O vacancy near the interface of an amorphous HfO2 layer on a WS2 monolayer, 6.1 Å into the amorphous HfO2 from interface 1, total charge 0, reaction: the O vacancy + H2 → 2 H on its cations by RPBE (remark: one path at one site in one model; the H2 is bound to the site; not checked against measurements) => initial-state energy, E_IS, with the lone neutral site and H2 in the gas phase as the energy zero 0.63 eV, E_TS − E(site⁰) − E(H2, gas) 0.72 eV, final-state energy relative to the isolated neutral site and gas-phase H2 -0.75 eV
an O vacancy near the interface of SiO2 on the polar faces of Al0.25Ga0.75N, 1.1 Å into the amorphous SiO2 from interface 2, the N face, (000-1), of Al0.25Ga0.75N against SiO2, total charge 0, reaction: Si-Si + H2 → Si-H + H-Si by DFT (r2SCAN) (remark: one path at one site in one model; not checked against measurements) => initial-state energy, E_IS, with the lone neutral site and H2 in the gas phase as the energy zero -0.01 eV, E_TS − E(site⁰) − E(H2, gas) 2.41 eV, final-state energy relative to the isolated neutral site and gas-phase H2 0.64 eV
regular Al-O bond in the near-interface region of Al2O3 on the (110) surface of In0.5Ga0.5As, 1.8 Å into the amorphous Al2O3 from interface 1, the upper (110) face of In0.5Ga0.5As against Al2O3, total charge 0, reaction: Al-O + H2 → Al-H + H-O by HISS (remark: one path at one site in one model; may include a change elsewhere in the stack; not checked against measurements) => initial-state energy, E_IS, with the lone neutral site and H2 in the gas phase as the energy zero 0.32 eV, E_TS − E(site⁰) − E(H2, gas) 1.04 eV, final-state energy relative to the isolated neutral site and gas-phase H2 0.85 eV
O vacancy near the amorphous SiO2/β-Ga2O3(-201) interface, 6.1 Å into the β-Ga2O3 from interface 1, total charge 0, reaction: the O vacancy + H2 → 2 H on its cations by hybrid DFT (HSE06) (remark: one path at one site in one model; the H2 is bound to the site; not checked against measurements) => initial-state energy, E_IS, with the lone neutral site and H2 in the gas phase as the energy zero 2.33 eV, E_TS − E(site⁰) − E(H2, gas) 2.39 eV, final-state energy relative to the isolated neutral site and gas-phase H2 0.69 eV
O vacancy near the interface of an amorphous SiO2 layer on a MoS2 monolayer, 8.0 Å into the amorphous SiO2 from interface 1, total charge 0, reaction: Si-Si + H2 → Si-H + H-Si by HISS (remark: one path at one site in one model; may include a change elsewhere in the stack; not checked against measurements) => initial-state energy, E_IS, with the lone neutral site and H2 in the gas phase as the energy zero 0.25 eV, E_TS − E(site⁰) − E(H2, gas) 2.49 eV, final-state energy relative to the isolated neutral site and gas-phase H2 -0.97 eV
regular Zr-O bond near the interface of orthorhombic Hf0.5Zr0.5O2(100) on amorphous SiO2, 0.6 Å into the orthorhombic Hf0.5Zr0.5O2 from interface 1, total charge 0, reaction: Zr-O + H2 → Zr-H + H-O by hybrid DFT (HSE06) (remark: one path at one site in one model; not checked against measurements) => initial-state energy, E_IS, with the lone neutral site and H2 in the gas phase as the energy zero 0.19 eV, E_TS − E(site⁰) − E(H2, gas) 1.73 eV, final-state energy relative to the isolated neutral site and gas-phase H2 0.87 eV
regular Si–O bond near the SiO2/Si0.5Ge0.5(001) interface, with the Si0.5Ge0.5 strained to Si, 0.8 Å into the amorphous SiO2 from interface 1, total charge 0, reaction: Si-O + H2 → Si-H + H-O by HISS (remark: one path at one site in one model; not checked against measurements) => initial-state energy, E_IS, with the lone neutral site and H2 in the gas phase as the energy zero 0.01 eV, E_TS − E(site⁰) − E(H2, gas) 3.16 eV, final-state energy relative to the isolated neutral site and gas-phase H2 2.36 eV
regular Sn-O bond near the interface of amorphous SiO2 on rutile SnO2(101), 0.8 Å into the rutile SnO2 from interface 1, total charge 0, reaction: Sn-O + H2 → Sn-H + H-O by HISS (remark: one path at one site in one model; the bonds that change differ from those named; not checked against measurements) => initial-state energy, E_IS, with the lone neutral site and H2 in the gas phase as the energy zero 2.03 eV, E_TS − E(site⁰) − E(H2, gas) 2.84 eV, final-state energy relative to the isolated neutral site and gas-phase H2 1.11 eV
near-interface Al-O bond in amorphous Al2O3/β-Ga2O3(-201), 1.1 Å into the amorphous Al2O3 from interface 2, total charge 0, reaction: Al-O + H2 → Al-H + H-O by DFT (r2SCAN) (remark: one path at one site in one model; not checked against measurements) => initial-state energy, E_IS, with the lone neutral site and H2 in the gas phase as the energy zero 0.36 eV, E_TS − E(site⁰) − E(H2, gas) 1.55 eV, final-state energy relative to the isolated neutral site and gas-phase H2 1.52 eV